DFT results

1. monoclinic hafnium oxide, N_i–N_i pair, charge -1, spin 1/2, about Ci symmetry, nucleus: O with 3 Hf at 2.03 to 2.22 Å and 1 N at 2.18 Å, 2.18 Å from the atom with the most spin, mean of 2 alike: hybrid DFT (HSE06) oxygen-17 hyperfine interaction tensor eigenvalue closest to zero 1.67 MHz, principal component of A(¹⁷O) with the second-largest magnitude 1.77 MHz, oxygen-17 hyperfine interaction tensor eigenvalue farthest from zero 2.24 MHz, core-polarization contribution to the ¹⁷O isotropic hyperfine coupling constant -0.88 MHz